Within LDA on r2SCAN+rVV10 geometries, an unsupported (001) nanosheet comprising 6 cationic layers of orthorhombic Pca21-HfO2 (polar axis c, 1×2 cell, with 2 × (OH⁻ added on the positive face and H⁺ added on the negative face), doped with 1 La for Hf and 1 interstitial H per 52 Å² cell, dopants in the outermost cation layer at the polarization's negative face) (remark: the same calculation in r2SCAN+rVV10 missed its lab check) is found to have a segregation energy E_seg relative to the centre of the film (negative if favourable) of -1.991 eV per La.